Computed values

* WCo2Ir [Cmcm, orthorhombic]: DFT-r2SCAN calculated bandgap energy 0.00 eV
* Cs2La2Ti3O10 [Fmm2]: r2SCAN shifted to the HSE06 gap RI (long-wavelength limit) 2.11, electronic contribution to the dielectric constant 4.45, index of refraction n for 589 nm light 2.17, optical birefringence (λ → ∞) 0.050, Δn(589 nm) 0.050, constringence 27
* CuPtAsSe2 [Cmc21, orthorhombic]: DFT-HSE06 calculated SOC-corrected band gap 0.00 eV
* Ca2MgPuO6 [P21/c]: DFT-r2SCAN net magnetization 0.20 μB per atom
* Li2FeWO6 [P1]: r2SCAN+U first-neighbor distance r(Fe–O) 1.80 Å, first-neighbor distance r(W–O) 1.82 Å, first-neighbor distance r(Li–O) 1.98 Å
* Au8Al2Bi [C2/m]: DFT-r2SCAN total DOS at the Fermi energy calculated with SOC 0.28 per eV per atom
* Ra2CoF6 [I4/mmm, tetragonal]: r2SCAN+U average Bader volume of Ra 26.3 Å3, average Bader volume of Co 9.0 Å3, average Bader volume of F 13.8 Å3
* Gd2H2Br3Cl [P3m1, trigonal]: r2SCAN+rVV10 gadolinium 5d occupation number per atom 1.9, gadolinium 4f occupation number per atom 7.1, mean energy of the filled gadolinium 4f states measured from the valence band edge -3.64 eV, hydrogen 1s occupation number per atom 1.2, mean energy of the filled hydrogen 1s states measured from the valence band edge -2.03 eV, bromine 4p occupation number per atom 5.3
* Zr2RuGa8 [P4/mmm, tetragonal]: DFT-r2SCAN zirconium 4d occupation number per atom 3.3, occupied Zr 4d band centre relative to EF -2.85 eV, ruthenium 4d occupation number per atom 7.6, occupied Ru 4d band centre relative to EF -2.75 eV, gallium 4s occupation number per atom 1.0, occupied Ga 4s band centre relative to EF -6.92 eV
* Mg13Rh [C2/m, monoclinic]: DFT-r2SCAN rhodium 4d occupation number per atom 9.0, occupied Rh 4d band centre relative to EF -2.33 eV
* Ti4AlCO2 [P63/mmc, hexagonal]: DFT-r2SCAN first-neighbor distance r(Ti–C) 2.08 Å, first-neighbor distance r(Ti–O) 2.16 Å, first-neighbor distance r(Ti–Al) 2.77 Å
* C16H16N2S2 [P-1, triclinic]: r2SCAN+rVV10 mh* (16° from c) 7.7 m₀, hole effective mass at 21° from the a* axis 11 m₀, hole mass 4° off the (010) normal 34 m₀